Calculated properties

Within HISS, a Ga vacancy near the interface of a HfO₂ layer on a GaAs(110) substrate (depth 7.1 Å in GaAs from interface 2, the lower (110) GaAs face in contact with HfO₂, bonded to 4 As) (remark: one site in one model; the defect moves or rebonds away from this site; the same calculation in HSE06 missed its lab check) is found to have a +3/+1 trap level above the GaAs valence band edge of 0.27 eV and a +1/-2 trap level above the GaAs valence band edge of 0.58 eV.